hybrid DFT (HSE06) gives LaInAl (P63/mmc) (remark: doubtful: it relaxed to a cell whose proportions differ from the given one's by over 8%; without LO-TO splitting) a highest zone-center phonon of 291 cm⁻¹.
hybrid DFT (HSE06) predicts that CaLa2Se4 (Fd-3m) (at the lattice parameters of SrLa2Se4) has a theoretical smallest direct gap of 3.156 eV.
hybrid DFT (HSE06) predicts that L12 titanium trialuminide (Pm-3m) (remark: doubtful: it includes the strain energy of another functional's geometry) has a formation energy of -0.41 eV per atom. Measurements on TiAl3 (DO22, I4/mmm) find a formation enthalpy of -146.4 kJ/mol, or -0.3793 eV/atom (298 K).
HISS predicts that HfZrTiN3 (P6_3mc) has a theoretical band gap of 0.00 eV.
PET-OMAD-S (machine-learned potential) predicts that ordered Na2PtSTe0.5Se0.5 (Cm) has a formation energy of -0.76 eV per atom.
SevenNet-l3i5 (machine-learned potential) gives CaBi2S3O (Cm) a lowest optical phonon at the zone centre (negative if imaginary) of -43.08 cm⁻¹.
DFT (r2SCAN) predicts that ZnPbF6 (R-3) (+2% uniaxial strain along [1-100]) has a lowest optical phonon at the zone centre (negative if imaginary) of 117.3 cm⁻¹.
DFT-PBEsol gives Ti4BN3 (Pm-3m) (at the lattice parameters of Zr4BN3) a density of states within about 0.2 eV of the Fermi level of 0.484 states/eV per atom.